| Formula | Case | Theory | Mean bond length from Bi to the ligand's amine N [Å] | Mean bond length from Bi to the ligand's alcohol OH [Å] | Mean bond length from Bi to hydroxide [Å] | Mean bond length from Bi to water [Å] | Number of hydrogen bonds donated to the outer waters | Number of hydrogen bonds accepted from the outer waters |
|---|---|---|---|---|---|---|---|---|
| [Bi(C$_2$H$_7$NO)(OH)(H$_2$O)$_3$]2+ cation in aqueous media | pentagonal pyramidal, singlet, ligand bound by 1 alcohol OH and 1 amine N, protonated at coordinated alcohol O; ligand, in any protonation state: ethanolamine | B3LYP-D4/C-PCM with 12 explicit outer waters | 2.454 | 2.478 | 2.135 | 2.596 | 8 | 5 |